Compound; Space group; Theory; Remark; Magnetic moment per atom [Bohr magnetons per atom]
ReTcO4; P2/c; r2SCAN; -; 0.00
Na2CdSe2; I-42d; HSE06; -; 0.00
MgHg2; Pnma; PBE; -; 0.00
cubic LaAlO3; -; r2SCAN; -; 0.00
Cs3As; R-3; r2SCAN+rVV10; -; 0.00
Ni2ZnGaGe; P3m1; r2SCAN; -; 0.00
DyIrSb; P-62m; PBE; 4f moments left out; 0.00
Fr4SnPo2Se; C2/c; r2SCAN+rVV10; -; 0.00
Sr3La2Al2O8(O2); I4/mmm; r2SCAN; -; 0.00
LaPd2Be3; P6/mmm; r2SCAN; the magnetic order is undecided; 0.09
MnTa2O6; R3; PBE; -; 0.00
Mn4SiTe2; I4/mmm; r2SCAN+rVV10; -; 0.00
CsCuF6; R-3; HSE06; -; 0.00
LuSBr; P21/c; r2SCAN; -; 0.00
Sc5CAs3; P63/mcm; r2SCAN; the magnetic order is undecided; 0.05
LaHf4Zn8; I4/mmm; r2SCAN; the magnetic order is undecided; 0.15